Calculated properties

[DFT (r2SCAN)] Mg2TiB6 (space group P6/mmm): shear modulus μ = 155 GPa, E-modulus = 361 GPa
[DFT (r2SCAN)] Ag2ZnSiO4 (space group P21): shear modulus μ = 18 GPa, E-modulus = 50 GPa